formula & space group & method & remark & paramagnet's electronic thermal conductivity at 600 K by DMFT [W/(m K)] \\
\hline
MnGaAl$_{3}$ & Imma, no. 74 & r2SCAN+DMFT at 600 K with a fixed double counting & with mostly assumed scattering & 11.3 \\
Nd$_{4}$Mg$_{3}$Co$_{2}$ & P2/m, no. 10 & r2SCAN+DMFT at 600 K with a fixed double counting & with mostly assumed scattering & 16.5 \\
Fe₂NdP₂ & No. 139 & r2SCAN+DMFT at 600 K with a fixed double counting & with mostly assumed scattering & 25.8 \\